Calculations on Ge-doped GaN (P63mc, 2.08% of Ga sites substituted, 9.2×10²⁰ cm⁻³) (regularly spaced neutral dopants, constrained to the pristine r2SCAN cell, no SO coupling) with r2SCAN (remark: not checked against measurements) yield a ratio of free-electron concentration to dopant concentration of 1.
Calculations on GaAs (F-43m) with S on 1.56% of the As sites (3.4×10²⁰ cm⁻³) (periodic array of neutral dopants, at the undoped r2SCAN lattice, no spin-orbit coupling) with TASK on r2SCAN geometries (remark: not checked against measurements) yield a ratio of free-electron concentration to dopant concentration of 1.
Calculations on 3C-SiC:Te (F-43m, 0.926% of Si sites, [Te] = 4.5×10²⁰ cm⁻³) (regularly spaced neutral dopants, constrained to the pristine r2SCAN cell, no SO coupling) with LAK on r2SCAN geometries (remark: not checked against measurements) yield a ratio of free-electron concentration to dopant concentration of 2.
With r2SCAN, we obtain for β-Ga$_{2}$O$_{3}$ (space group C2/m) doped with 9.5×10²⁰ cm⁻³ Nb substituting for 2.5% of the Ga (periodic supercell, dopant charge state q = 0, site next to 6 O, undoped r2SCAN cell parameters, site point group m, SOC not included) (remark: not checked against measurements; one dopant per cell can't show mixed charge states; dopant states pin the Fermi level, so the carrier count is an estimate) a ratio of free-electron concentration to dopant concentration of 0.55.
With HSE06 on r2SCAN geometries, we obtain for heavily doped InGaZnO$_{4}$ (R3m) in which 3.1×10²¹ yttrium atoms per cm³ replace 25% of the zinc atoms (crystal with separate Ga and Zn layers, neutral dopants in a periodic supercell, undoped r2SCAN lattice parameters, without SOC) (remark: not checked against measurements) a ratio of free-electron concentration to dopant concentration of 1 and a calculated undoped band-gap energy E$_{g0}$ of 2.996 eV.
With LAK on r2SCAN geometries, we obtain for InGaZnO4 (R3m) with Ti on 25% of the In sites (3.1×10²¹ cm⁻³) (crystal with Ga and Zn in separate layers, periodic array of neutral dopants, at the undoped r2SCAN lattice, no spin-orbit coupling) (remark: not checked against measurements; one dopant per cell can't show mixed charge states; dopant states pin the Fermi level, so the carrier count is an estimate) a ratio of free-electron concentration to dopant concentration of 0.12.
Calculations on Sb-doped ZnO (P63mc, 1.39% of Zn sites substituted, 5.9×10²⁰ cm⁻³) (without spin-orbit coupling, r2SCAN cell size and shape kept as before doping, periodically spaced neutral dopants, local point group 3m) with TASK on r2SCAN geometries (remark: not checked against measurements; another form is close in energy, and other methods may prefer it; one dopant per cell can't show mixed charge states) yield a ratio of free-electron concentration to dopant concentration of 1.
With TASK on r2SCAN geometries, we obtain for InP (F-43m) with Te on 3.12% of the P sites (6.1×10²⁰ cm⁻³) (periodic array of neutral dopants, at the undoped r2SCAN+rVV10 lattice, no spin-orbit coupling) (remark: not checked against measurements) a ratio of free-electron concentration to dopant concentration of 1.
With TASK on r2SCAN geometries, we obtain for Ge-substituted β-Ga$_{2}$O$_{3}$ (C2/m, Ge on Ga sites, Ge/(Ge+Ga) = 4.17 at.%, 1.6×10²¹ cm⁻³) (periodic supercell, dopant charge state q = 0, site next to 4 O, undoped r2SCAN cell parameters, site point group m, SOC not included) (remark: not checked against measurements; another form is close in energy, and other methods may prefer it) a ratio of free-electron concentration to dopant concentration of 1.
With HSE06 on r2SCAN geometries, we obtain for ZnO (hexagonal, P63mc) with 6.25% H occupancy on the O site (2.6×10²¹ cm⁻³) (without spin-orbit coupling, r2SCAN cell size and shape kept as before doping, periodically spaced neutral dopants, local point group 3m) (remark: not checked against measurements; another form is close in energy, and other methods may prefer it) a ratio of free-electron concentration to dopant concentration of 1.
With r2SCAN, we obtain for β-Ga2O3 (C2/m) with Hf on 2.5% of the Ga sites (9.5×10²⁰ cm⁻³) (periodic array of neutral dopants, site beside 6 O, at the undoped r2SCAN lattice, no spin-orbit coupling) (remark: not checked against measurements) a ratio of free-electron concentration to dopant concentration of 1.
Calculations on heavily doped InGaZnO$_{4}$ (R3m) in which 1.4×10²¹ tantalum atoms per cm³ replace 11.1% of the gallium atoms (crystal with separate Ga and Zn layers, neutral dopants in a periodic supercell, undoped r2SCAN lattice parameters, without SOC) with LAK on r2SCAN geometries (remark: not checked against measurements) yield a ratio of free-electron concentration to dopant concentration of 2.
Calculations on bulk Ge (Fd-3m) containing Bi_Ge defects at a site fraction of 1.56% (6.8×10²⁰ cm⁻³) (neutral dopants in a periodic supercell, undoped r2SCAN lattice parameters, without SOC, CBM taken at L) with r2SCAN (remark: not checked against measurements) yield a ratio of free-electron concentration to dopant concentration of 1.
Calculations on GaAs:Te (F-43m, [Te] = 1.4×10²¹ cm⁻³, 6.25% of the As sublattice) (regularly spaced neutral dopants, constrained to the pristine r2SCAN cell, no SO coupling) with r2SCAN (remark: not checked against measurements) yield a ratio of free-electron concentration to dopant concentration of 1.
With LAK on r2SCAN geometries, we obtain for Si$_{3}$Ge (P-4m2) doped with bismuth to 7.5×10²⁰ cm⁻³ (6.25% of the germanium sites) (ordered alloy, periodically repeated neutral dopants, lattice constants fixed at the undoped r2SCAN values, no SOC) (remark: not checked against measurements) a ratio of free-electron concentration to dopant concentration of 1.
Calculations on Si$_{3}$Ge (P-4m2) doped with tellurium to 2.5×10²⁰ cm⁻³ (2.08% of the germanium sites) (ordered alloy, periodically repeated neutral dopants, lattice constants fixed at the undoped r2SCAN values, no SOC) with r2SCAN (remark: not checked against measurements; one dopant per cell can't show mixed charge states) yield a ratio of free-electron concentration to dopant concentration of 2.
With HSE06 on r2SCAN geometries, we obtain for bulk Si (Fd-3m) containing Bi_Si defects at a site fraction of 1.56% (7.7×10²⁰ cm⁻³) (regularly spaced neutral dopants, constrained to the pristine r2SCAN cell, no SO coupling) (remark: not checked against measurements) a ratio of free-electron concentration to dopant concentration of 1 and a calculated undoped band-gap energy E$_{g0}$ of 1.142 eV.
Calculations on Si$_{3}$Ge in the P-4m2 structure with 2.08% substitution of Si by P (dopant density 7.5×10²⁰ cm⁻³) (ordered alloy, periodic array of neutral dopants, site beside 4 Si, at the undoped r2SCAN lattice, site symmetry -42m, no spin-orbit coupling) with LAK on r2SCAN geometries (remark: not checked against measurements; another form is close in energy, and other methods may prefer it) yield a ratio of free-electron concentration to dopant concentration of 1.
Calculations on InGaZnO4 (R3m) with W on 11.1% of the Ga sites (1.4×10²¹ cm⁻³) (crystal with Ga and Zn in separate layers, periodic array of neutral dopants, at the undoped r2SCAN lattice, site symmetry m, no spin-orbit coupling) with HSE06 on r2SCAN geometries (remark: not checked against measurements; another form is close in energy, and other methods may prefer it; one dopant per cell can't show mixed charge states) yield a ratio of free-electron concentration to dopant concentration of 1.
Calculations on β-Ga$_{2}$O$_{3}$ (space group C2/m) doped with 6.3×10²⁰ cm⁻³ Zr substituting for 1.67% of the Ga (charge-neutral periodic doping, site bonded to 6 oxygen atoms, cell fixed to the undoped r2SCAN lattice, no spin-orbit interaction) with LAK on r2SCAN geometries (remark: not checked against measurements) yield a ratio of free-electron concentration to dopant concentration of 1.
Calculations on β-Ga$_{2}$O$_{3}$ (space group C2/m) doped with 6.3×10²⁰ cm⁻³ Ta substituting for 1.67% of the Ga (charge-neutral periodic doping, site bonded to 6 oxygen atoms, cell fixed to the undoped r2SCAN lattice, no spin-orbit interaction) with r2SCAN (remark: not checked against measurements; one dopant per cell can't show mixed charge states) yield a ratio of free-electron concentration to dopant concentration of 1.
With HSE06 on r2SCAN geometries, we obtain for bulk Ge (Fd-3m) containing P_Ge defects at a site fraction of 0.781% (3.4×10²⁰ cm⁻³) (neutral dopants in a periodic supercell, undoped r2SCAN lattice parameters, without SOC, CBM taken at L) (remark: not checked against measurements) a ratio of free-electron concentration to dopant concentration of 1.
With LAK on r2SCAN geometries, we obtain for bulk Si (Fd-3m) containing Te_Si defects at a site fraction of 1.85% (9.2×10²⁰ cm⁻³) (regularly spaced neutral dopants, constrained to the pristine r2SCAN cell, no SO coupling) (remark: not checked against measurements) a ratio of free-electron concentration to dopant concentration of 2.
Calculations on GaAs:Se (F-43m, [Se] = 1.4×10²¹ cm⁻³, 6.25% of the As sublattice) (regularly spaced neutral dopants, constrained to the pristine r2SCAN cell, no SO coupling) with TASK on r2SCAN geometries (remark: not checked against measurements) yield a ratio of free-electron concentration to dopant concentration of 1.
Calculations on SnO2 (P42/mnm) with Nb on 4.17% of the Sn sites (1.1×10²¹ cm⁻³) (periodic array of neutral dopants, at the undoped r2SCAN lattice, no spin-orbit coupling) with TASK on r2SCAN geometries (remark: not checked against measurements; one dopant per cell can't show mixed charge states; dopant states pin the Fermi level, so the carrier count is an estimate) yield a ratio of free-electron concentration to dopant concentration of 0.08.
Calculations on heavily Sb-doped 4H-SiC (P6_3mc) with 2.78% substitution on the C sublattice (1.3×10²¹ cm⁻³) (periodic supercell, dopant charge state q = 0, h site next to 4 Si, undoped r2SCAN cell parameters, site point group 3m, SOC not included) with HSE06 on r2SCAN geometries (remark: not checked against measurements; another form is close in energy, and other methods may prefer it) yield a ratio of free-electron concentration to dopant concentration of 1.
Calculations on heavily doped InGaZnO$_{4}$ (R3m) in which 1.4×10²¹ fluorine atoms per cm³ replace 2.78% of the oxygen atoms (crystal with Ga and Zn in separate layers, periodic array of neutral dopants, site beside 1 Ga and 3 Zn, at the undoped r2SCAN lattice, site symmetry m, no spin-orbit coupling) with LAK on r2SCAN geometries (remark: not checked against measurements; another form is close in energy, and other methods may prefer it) yield a ratio of free-electron concentration to dopant concentration of 1.
With LAK on r2SCAN geometries, we obtain for Si-doped InAs (F-43m, 6.6×10²⁰ cm⁻³, 3.7% of In sites substituted) (non-SOC calculation, ordered array of charge-neutral dopants, undoped r2SCAN+rVV10 cell parameters) (remark: not checked against measurements) a ratio of free-electron concentration to dopant concentration of 1.
With r2SCAN on r2SCAN+rVV10 geometries, we obtain for 2H-WS2 (P63/mmc) with Cl on 6.25% of the S sites (2.3×10²¹ cm⁻³) (bulk layered crystal, periodic array of neutral dopants, at the undoped r2SCAN+rVV10 lattice, no spin-orbit coupling) (remark: not checked against measurements; one dopant per cell can't show mixed charge states) a ratio of free-electron concentration to dopant concentration of 1.
Calculations on Si (Fd-3m) with As on 1.85% of the Si sites (9.2×10²⁰ cm⁻³) (periodic array of neutral dopants, at the undoped r2SCAN lattice, no spin-orbit coupling) with r2SCAN (remark: not checked against measurements) yield a ratio of free-electron concentration to dopant concentration of 1.
With LAK on r2SCAN geometries, we obtain for Nb-doped SnO$_{2}$ (P42/mnm, 3.12% of Sn sites substituted, 8.6×10²⁰ cm⁻³) (regularly spaced neutral dopants, constrained to the pristine r2SCAN cell, no SO coupling) (remark: not checked against measurements; one dopant per cell can't show mixed charge states; dopant states pin the Fermi level, so the carrier count is an estimate) a ratio of free-electron concentration to dopant concentration of 0.30.
With TASK on r2SCAN geometries, we obtain for heavily doped InGaZnO$_{4}$ (R3m) in which 1.4×10²¹ titanium atoms per cm³ replace 11.1% of the indium atoms (crystal with separate Ga and Zn layers, neutral dopants in a periodic supercell, undoped r2SCAN lattice parameters, without SOC) (remark: not checked against measurements; one dopant per cell can't show mixed charge states; dopant states pin the Fermi level, so the carrier count is an estimate) a ratio of free-electron concentration to dopant concentration of 0.24.